First-principles data

At the DFT-PBE level, a (001) slab of MoW2Si6 [C2/m] (d_slab = 4.5 Å) shows a vacuum work function of 4.69 eV.
According to DFT-r2SCAN, a (10-10) slab of Na3As-type Na3Sb (d_slab = 13.9 Å) has a vacuum work function of 3.25 eV.
At the DFT-PBEsol level, a (110) slab of FeCo [Pm-3m] (d_slab = 11.9 Å) shows a vacuum work function of 4.97 eV.
According to DFT (LDA), a (010) slab of TaZrN2 [C2/m] (d_slab = 4.6 Å) has a vacuum work function of 3.56 eV.
At the DFT-PBEsol level, the point defect Zn_{Ga} in a sheet of GaAlCl6 (1 in every 4 substituted) shows a vacuum work function of 7.72 eV.
According to DFT-PBEsol, a (10-10) slab of MoTiN2 [P-3m1] (d_slab = 9.9 Å) has a vacuum work function of 4.27 eV.
At the TPSS level, a (100) slab of Zn2Mg3O5 [C2/m] (d_slab = 8.6 Å) shows a vacuum work function of 4.95 eV.
According to DFT-PBEsol, a slab model of the (111) surface of Ga6MnLa2 (thickness: approx. 10 Å, indexing: ordered cell, substitution: Ge for outermost Ga) has a vacuum work function of 3.95 eV.